- TlBa2RhNb2O9 [P-3m1]: a learned potential, on a structure that the potential relaxed and DFT didn't V_MLIP (MLIP-relaxed geometry, not DFT-relaxed) 13.06 Å³/atom, MLFF formation energy E_form of the MLFF-optimised structure without DFT re-optimisation -2.556 eV per atom, ΔE_MLIP vs. competing phases (MLIP-relaxed, not DFT-relaxed) 19 meV/atom
- In23Ag7CuBAs16Se16 [P-42m, #111]: a learned potential, on a structure that the potential relaxed and DFT didn't V_MLIP (MLIP-relaxed geometry, not DFT-relaxed) 26.72 Å³/atom, MLFF formation energy E_form of the MLFF-optimised structure without DFT re-optimisation -0.376 eV per atom, ΔE_MLIP vs. competing phases (MLIP-relaxed, not DFT-relaxed) 48 meV/atom
- Co8Ge15B [C2]: a learned potential, on a structure that the potential relaxed and DFT didn't V_MLIP (MLIP-relaxed geometry, not DFT-relaxed) 14.06 Å³/atom, MLFF formation energy E_form of the MLFF-optimised structure without DFT re-optimisation -0.058 eV per atom, ΔE_MLIP vs. competing phases (MLIP-relaxed, not DFT-relaxed) 103 meV/atom
- Sc3C2 [Pnma, #62]: a learned potential, on a structure that the potential relaxed and DFT didn't V_MLIP (MLIP-relaxed geometry, not DFT-relaxed) 14.30 Å³/atom, MLFF formation energy E_form of the MLFF-optimised structure without DFT re-optimisation -0.468 eV per atom, ΔE_MLIP vs. competing phases (MLIP-relaxed, not DFT-relaxed) 154 meV/atom
- Hf2Ca2N3 [R-3m, #166]: a learned potential, on a structure that the potential relaxed and DFT didn't V_MLIP (MLIP-relaxed geometry, not DFT-relaxed) 15.91 Å³/atom, MLFF formation energy E_form of the MLFF-optimised structure without DFT re-optimisation -1.208 eV per atom, ΔE_MLIP vs. competing phases (MLIP-relaxed, not DFT-relaxed) 333 meV/atom
- Ce2Co2O7 [Fd-3m]: a learned potential, on a structure that the potential relaxed and DFT didn't V_MLIP (MLIP-relaxed geometry, not DFT-relaxed) 11.14 Å³/atom, MLFF formation energy E_form of the MLFF-optimised structure without DFT re-optimisation -2.454 eV per atom, ΔE_MLIP vs. competing phases (MLIP-relaxed, not DFT-relaxed) 230 meV/atom
- VFe10Al4Bi [P4/mmm]: a learned potential, on a structure that the potential relaxed and DFT didn't V_MLIP (MLIP-relaxed geometry, not DFT-relaxed) 13.23 Å³/atom, MLFF formation energy E_form of the MLFF-optimised structure without DFT re-optimisation 0.017 eV per atom, ΔE_MLIP vs. competing phases (MLIP-relaxed, not DFT-relaxed) 231 meV/atom
- Pd15Mn8Ge8P [F-43m, #216]: a learned potential, on a structure that the potential relaxed and DFT didn't V_MLIP (MLIP-relaxed geometry, not DFT-relaxed) 14.64 Å³/atom, MLFF formation energy E_form of the MLFF-optimised structure without DFT re-optimisation -0.424 eV per atom, ΔE_MLIP vs. competing phases (MLIP-relaxed, not DFT-relaxed) 98 meV/atom